Calculated properties

formula, space group, method, remark, result
Zn(NH2)F, No. 25, HSE, -, computed smallest valence-to-conduction band separation at the same k-point 4.68 eV
Rh2Ge3Te3, No. 29, HSE, -, computed smallest valence-to-conduction band separation at the same k-point 0.60 eV
V2O3(SO4)2, No. 14, HSE, -, computed smallest valence-to-conduction band separation at the same k-point 3.82 eV
Li2ZnSiS4, No. 31, HSE, -, computed smallest valence-to-conduction band separation at the same k-point 4.15 eV
LuHfTaO6, No. 19, HSE, -, computed smallest valence-to-conduction band separation at the same k-point 5.91 eV; calculated density 9.50 g/cc; E_hull (compound itself excluded from the hull) 30 meV/atom
NaSr4SnSe4, No. 81, HSE, -, computed smallest valence-to-conduction band separation at the same k-point 1.16 eV; computed energy gap including spin-orbit interaction 0.81 eV
LiCuO2, No. 63, HSE, -, computed smallest valence-to-conduction band separation at the same k-point 2.74 eV
Al4Mo2O9, No. 165, HSE, -, computed smallest valence-to-conduction band separation at the same k-point 3.15 eV; calculated density 5.27 g/cc
ordered Sr0.5Ca0.5Te0.5Se0.5, No. 160, HSE, -, computed smallest valence-to-conduction band separation at the same k-point 3.18 eV; computed energy gap including spin-orbit interaction 2.11 eV
Mg4InPTe4, No. 44, HSE, -, computed smallest valence-to-conduction band separation at the same k-point 2.26 eV; calculated density 3.92 g/cc; E_hull (compound itself excluded from the hull) 42 meV/atom
LaNd6BiO12, R-3, HSE, 4f levels left out, computed smallest valence-to-conduction band separation at the same k-point 4.34 eV
Cd3BeTe4, Pmn21, r2SCAN+rVV10, -, computed smallest valence-to-conduction band separation at the same k-point 1.70 eV